Computed values

## bare AlN(10-10), recoil ejection of N from the surface, kick 25° from the outward normal at a random open azimuth to the N atom, which has 3 N-Al bonds to the surface and is outermost, 0.93 nm² cell at 0 K
r2SCAN molecular dynamics results
remark: not checked against measurements
residual outward E$_k$ of escaped N (est., E$_{recoil}$ = 10.47 eV): 0.54 eV
residual outward E$_k$ of escaped N (est., E$_{recoil}$ = 14.2 eV): 3.99 eV

## rearranged form of bare β-Si3N4(0001), recoil ejection of N from the surface, kick along the outward normal to the N atom, which has 2 N-Si bonds to the surface and is outermost, 1.50 nm² cell at 0 K
r2SCAN molecular dynamics results
remark: not checked against measurements
residual outward E$_k$ of escaped N (est., E$_{recoil}$ = 8.82 eV): 0.10 eV
residual outward E$_k$ of escaped N (est., E$_{recoil}$ = 10.75 eV): 2.51 eV